Simulation summary

| formula | symmetry | case | method | remark | result |
|---|---|---|---|---|---|
| a-In-Zn-O (cation ratio In:Zn = 1:5) | - | O atom (bonded to 2 In and 2 Zn; 3.48 Å from the defect) at interstitial H (charge -1; as H on metal; nearest metals Zn at 1.7 Å, Zn at 1.7 Å, Zn at 2.1 Å, Zn at 2.6 Å and In at 3.1 Å) | HSE06 on r2SCAN geometries | such values missed their lab check; a learned potential made the glass; usually not the lowest form at this charge | NQCC C_Q for ¹⁷O 2.77 MHz |
| α-quartz SiO₂(101̄0) carrying 7.6 vicinal silanols per nm² of surface | - | reaction O-H* + AlMe3 → O-AlMe2* + CH4 (first ligand exchange), in-plane supercell area 1.31 nm² | RPBE//r2SCAN+rVV10 | r2SCAN+rVV10 missed its lab check on barriers | activation energy from the adsorbed state 0.43 eV; ETS relative to separated reactants 0.35 eV; reverse activation energy from the adsorbed products 2.17 eV |
| a-In-Ga-O (cation ratio In:Ga = 1:2) | - | O atom (neighbours Ga at 1.89 Å (which has 4 O), Ga at 1.91 Å (4 O), Ga at 1.92 Å (4 O); 1.83 Å from the defect) at an O vacancy holding one H (charge +1; as H on metal; the missing O was bonded to 1 In and 3 Ga; nearest metals Ga at 1.9 Å, Ga at 1.9 Å, Ga at 2.2 Å, In at 2.3 Å and Ga at 3.4 Å) | HSE06 on r2SCAN geometries | such values missed their lab check; a learned potential made the glass | NQCC C_Q for ¹⁷O 5.35 MHz; η (EFG) 0.44 |
| homogeneous gas-phase protolytic reaction between Al(CH₃O)(CH₃)₂ and CH₃OH producing Al(CH₃O)₂(CH₃) and CH₄ | - | - | r2SCAN-D4//ωB97X-D3(BJ) | the same calculation in ωB97M-V missed its lab check on activation energies | activation enthalpy ΔH‡ at 298 K for the singlet pathway from isolated reactants -33.7 kJ mol⁻¹ |
| fluorinated Y₂O₃(111) surface of the bixbyite phase at a F coverage of 3.1 nm⁻² | - | ligand transfer F* + TiCl4 → Cl* + TiFCl3, which hands Cl to a top Y atom (originally bonded to 3 O and 3 F), 1.94 nm² slab cell | RPBE//r2SCAN+rVV10 | not checked against measurements; the ligand ends on another atom | ΔE_rxn (separated reactants → separated products) -0.44 eV |
| amorphous InGaZnO4 | - | O atom (bonded to 2 In and 2 Zn; 3.47 Å from the defect) at an O vacancy with one H 2.7 Å away (charge -1; as H on metal; the missing O was bonded to 1 In and 3 Zn; the metals nearest to the vacant site are In at 1.4 Å, Zn at 2.2 Å, Zn at 2.4 Å, Zn at 3.0 Å and In at 3.2 Å) | DFT (r2SCAN) | such values missed their lab check; a learned potential made the glass; metals trap two of the electrons, and in HSE06 such forms are almost never as stable as charge +1; includes a lasting rearrangement of the glass | NQCC C_Q for ¹⁷O 3.64 MHz; η (EFG) 0.71 |
| Al₃Ni₂ | #164 | vacancy-mediated tin diffusion, substituting for Al, as a complex with a vacant Al site | DFT (r2SCAN) | not checked against measurements; an upper bound; activation energies built on it missed their lab check | barrier to migration parallel to the (001) plane 1.22 eV; Em (3D), upper bound 1.71 eV; highest transition-state energy among the impurity hops, referenced to the ground-state impurity–vacancy complex 0.84 eV |
| polar o-HfO₂ co-doped on the cation sublattice with La (6.25%) and W (3.12%) | - | σ = 0, Hf₂₉La₂WO₆₄ SQS (one configuration), monodomain, direction 1 = longest axis, direction 3 = +P defined from the fluorite structure | r2SCAN+rVV10 | not checked against measurements | piezoelectric coefficient d33 -2.6 pm/V; piezoelectric coefficient d31 -4.2 pm/V; piezoelectric coefficient d32 -1.5 pm/V; piezoelectric coefficient d15 -3.1 pm/V; piezoelectric coefficient d24 6.9 pm/V; d33,f with in-plane substrate clamping, along c -4.33 pm/V |
| gaseous FeF2(CO)2 | - | name: dicarbonyldifluoroiron | binary-encounter-Bethe (BEB) theory on G0W0 levels//ωB97X-D3(BJ) | not checked against measurements | maximum total electron-impact ionization cross section 11.7 Å²; energy of the electron-impact ionisation cross-section maximum 109 eV |
| adsorbate-free Co(0001) | - | C atom (bonded to H, 2 C and Ru; C-C 1.42 Å, C-Ru 2.20 Å; one of 6 alike) of intact adsorbed (benzene)(1,3-cyclohexadiene)ruthenium, areal coverage of 1.19 per square nanometer | r2SCAN ΔSCF on r2SCAN+rVV10 geometries | not checked against measurements; partly dissociated, with a bond stretched by over 18% | initial-state part of the C 1s shift (relative to C bonded to H, 2 C and Ru in gaseous Ru(C6H6)(chd), a mean over 6 such atoms, after adding the adsorbate-free surface's work function) 1.68 eV |
| near-interface V_Al in a pseudomorphic Al₀.₅Ga₀.₅N/GaN(0001) heterostructure | - | 3.5 Å into the Al₀.₅Ga₀.₅N from interface 2, the N-face (0001̄) of GaN against Al₀.₅Ga₀.₅N, site bonded to 4 N | DFT (r2SCAN) | one site in one model; the defect moves or rebonds away from this site; not converged with the cell's size; a broken-symmetry spin state; the same calculation in HSE06 missed its lab check | effective U for charge state +2 -0.68 eV |
| an extra Ag atom in phosphosilicate glass with one P to eight Si | - | charge -1, Fermi level at mid-gap, mean over cells' lowest sites | DFT (r2SCAN) | not checked against measurements; the glass is a bond-switching model | E_sol (ref. bulk Ag) 3.45 eV; solution energy relative to a free silver atom 0.58 eV |
| Dy₂O₃ | #206 | gold incorporated on the dysprosium sublattice, Wyckoff 24d, CN = 6 (O), d_avg = 2.28 Å | r2SCAN with HSE06 band edges | may be too deep | ZPL of the conduction-band-to-defect transition (initial charge state -1) 2.88 eV; E_rel (e⁻ capture at q = -1) 1.43 eV; average phonon energy for electron capture in charge state -1 48 meV; lower limit on the Huang–Rhys factor for electron capture by a center of charge -1 29.8; classical barrier for nonradiative electron capture in the -1 charge state 0.37 eV; photoluminescence linewidth at 300 K for recombination of a conduction-band electron with the defect in charge state -1 0.72 eV |
| m-HfO₂ | - | vacancy-hydrogen pair (V_{O}–Hᵢ), oxygen site having 3 hafnium neighbours, mean distance 2.08 Å, excess of spin-up over spin-down worth 1 μB at charge +2 and 0 μB at charge +1, charge +1 relaxed to a metastable form | DD-r2SCAN | one charge is never the lowest (negative U); the pair isn't bound at some charges; such barriers missed their lab check, and real ones can be far lower | classical barrier to electron trapping by the defect in charge state +2, from configuration-coordinate curves 0.34 eV; Marcus barrier for conduction-band electron capture by the +2 charge state 0.25 eV |
| O migration along the hcp Ti (101̄2)[12̄10] symmetric tilt GB | - | - | DFT-PBEsol | the same calculation in r2SCAN missed its lab check; not relaxed in its magnetic state | diffusion barrier of interstitial O along [12̄10] 1.41 eV; diffusion barrier of interstitial O along [101̄1̄] 1.75 eV |
| unmodified NiAl (110) surface | - | ordered monolayer of the phosphonic acid C6H7O3P (R-PO(OH)2 → RPO3H* + ½ H2, R = phenyl) | BEEF-vdW on rev-vdW-DF2 geometries | not checked against measurements; a small difference, which magnifies errors | differential reaction energy per molecule from 3.46 to 4.33 molecules/nm² (negative = favorable) -1.3 eV |